Calculated properties

| Compound | Symmetry | Functional | G [GPa] | Young's modulus of elasticity [GPa] |
|---|---|---|---|---|
| Ag2HgAl2 | I4/mmm | r²SCAN+rVV10 | 12 | 34 |